Computed values

the W3V4Ti2(0001) surface (P-3m1) (thickness t = 8.0 Å) was studied in r2SCAN (remark: doubtful: a missing or small moment may come from starting with too little spin, or none), where its surface energy equals 3.07 J/m².

Within PBEsol, the InBiO3(001) surface (Pnma) (thickness t = 8.4 Å) is found to have a surface energy of 0.85 J/m².

The (110) surface of Y8Al (I4/mmm) (14.8 Å film) was studied in AM05 (remark: doubtful: it includes the strain energy of another functional's geometry), where its surface energy equals 1.16 J/m².

Within AM05, the ordered Ga0.6Al0.4P0.2Sb0.8(11-20) surface (R3m) (thickness t = 4.2 Å) (remark: doubtful: it includes the strain energy of another functional's geometry) is found to have a surface energy of 0.44 J/m².

Within HISS+SOC, the (010) surface of Sc3PTe (P21/m) (3.9 Å film) (remark: doubtful: it includes the strain energy of another functional's geometry) is found to have a surface energy of 1.08 J/m².

the V3PN(110) surface (Cmcm) (thickness t = 5.9 Å) was studied in HISS (remark: doubtful: it includes the strain energy of another functional's geometry), where its surface energy equals 2.24 J/m².

the Cu2NiMn(100) surface (I4/mmm) (thickness t = 3.5 Å) was studied in r2SCAN (remark: doubtful: it includes the strain energy of another functional's geometry), where its surface energy equals 1.82 J/m².

Within r2SCAN+SOC, the PdRh2Ti3(110) surface (P4/mmm) (thickness t = 6.1 Å) (remark: doubtful: it includes the strain energy of another functional's geometry) is found to have a surface energy of 1.89 J/m².

the Mg3BN3(110) surface (P4/mmm) (thickness t = 4.4 Å) was studied in HSE06, where its surface energy equals 0.77 J/m².

the PuSi(001) surface (Pnma) (thickness t = 8.4 Å) was studied in GAM (remark: doubtful: it includes the strain energy of another functional's geometry), where its surface energy equals 1.13 J/m².

Within PET-OMat-S (machine-learned potential), the InNiLa(10-10) surface (P-62m) (thickness t = 6.4 Å) is found to have a surface energy of 0.92 J/m².

Within PBEsol, the Ti3MgO6(11-20) surface (R-3) (thickness t = 5.2 Å) is found to have a surface energy of 1.30 J/m².

the ZnAg2Sc(110) surface (P4mm) (thickness t = 9.4 Å) was studied in r2SCAN, where its surface energy equals 1.03 J/m².

the Al3Cu(11-20) surface (R-3m) (thickness t = 5.6 Å) was studied in PBEsol, where its surface energy equals 1.17 J/m².

the HgNa2Se2(100) surface (I4/mmm) (thickness t = 10.6 Å) was studied in LDA, where its surface energy equals 0.52 J/m².

the Zn2AuLa3(110) surface (P4/mmm) (thickness t = 10.5 Å) was studied in HISS (remark: doubtful: it includes the strain energy of another functional's geometry), where its surface energy equals 0.84 J/m².

the Cu6La2Sr(10-10) surface (P6/mmm) (thickness t = 12.8 Å) was studied in PBEsol, where its surface energy equals 1.28 J/m².

Within BEEF-vdW, the (010) surface of BaAg5Ga2 (Immm) (11.3 Å film) (remark: doubtful: it includes the strain energy of another functional's geometry) is found to have a surface energy of 0.70 J/m².

Within PBEsol, the (001) facet of padmaite (BiPdSe) (thickness t = 6.4 Å) is found to have a surface energy of 0.53 J/m².

Within r2SCAN, the YMg5Ba4(110) surface (P4/mmm) (thickness t = 11.6 Å) is found to have a surface energy of 0.49 J/m².

the AuLaSi(11-20) surface (P-6m2) (thickness t = 6.5 Å) was studied in PBEsol, where its surface energy equals 1.36 J/m².

The (010) surface of PdGa3Sn (P21/m) (7.8 Å film) was studied in MS1 (remark: doubtful: it includes the strain energy of another functional's geometry), where its surface energy equals 0.75 J/m².

the NiNb2(101) surface (I4/mcm) (thickness t = 11.4 Å) was studied in PBEsol, where its surface energy equals 2.74 J/m².

the NiCo2TiSi2(010) surface (P2_1/m) (thickness t = 7.3 Å) was studied in HSE06 (remark: doubtful: it includes the strain energy of another functional's geometry), where its surface energy equals 2.56 J/m².

Within HISS, the (101) surface of Rh2CoAl3 (P4/mmm) (11.1 Å film) (remark: doubtful: it includes the strain energy of another functional's geometry) is found to have a surface energy of 2.76 J/m².

the TlF(010) surface (Pmmn) (thickness t = 4.4 Å) was studied in r2SCAN, where its surface energy equals 0.20 J/m².

the AlCoTi(110) surface (Cmcm) (thickness t = 10.9 Å) was studied in MS-PBEl (remark: doubtful: it includes the strain energy of another functional's geometry), where its surface energy equals 2.42 J/m².

the Cu2RhFe(100) surface (I-4m2) (thickness t = 5.5 Å) was studied in PBEsol, where its surface energy equals 2.31 J/m².

Within HSE06, the InLa5Se4(100) surface (I4/m) (thickness t = 9.7 Å) (remark: doubtful: it includes the strain energy of another functional's geometry) is found to have a surface energy of 0.77 J/m².

the TlKSe3(110) surface (Cmc2_1) (thickness t = 18.0 Å) was studied in r2SCAN+SOC (remark: doubtful: it includes the strain energy of another functional's geometry), where its surface energy equals 0.20 J/m².

Within N12, the AgAu2Nb(11-20) surface (R3m) (thickness t = 8.7 Å) (remark: doubtful: it includes the strain energy of another functional's geometry) is found to have a surface energy of 1.39 J/m².

Within r2SCAN+SOC, the GaHfSc2(110) surface (P4/mmm) (thickness t = 9.0 Å) is found to have a surface energy of 1.39 J/m².